DFT results

At the r2SCAN level, Ba<sub>3</sub>Cu<sub>2</sub>O<sub>5</sub> (Immm) shows a Ba-projected mean phonon frequency of 110 cm^-1, a Cu-projected mean phonon frequency of 201 cm^-1 and an O-projected mean phonon frequency of 315 cm^-1.

According to r2SCAN, AgInF<sub>4</sub> (P2<sub>1</sub>/c) has an Ag-projected mean phonon frequency of 77 cm^-1, an In-projected mean phonon frequency of 177 cm^-1 and a F-projected mean phonon frequency of 268 cm^-1.

At the r2SCAN level, alpha-Bi(SeO<sub>3</sub>)Cl shows a Bi-projected mean phonon frequency of 91 cm^-1, a Se-projected mean phonon frequency of 245 cm^-1, a Cl-projected mean phonon frequency of 146 cm^-1 and an O-projected mean phonon frequency of 409 cm^-1.

According to r2SCAN, SrOs2P2 (I4/mmm) has a Sr-projected mean phonon frequency of 101 cm^-1, an Os-projected mean phonon frequency of 139 cm^-1 and a P-projected mean phonon frequency of 343 cm^-1.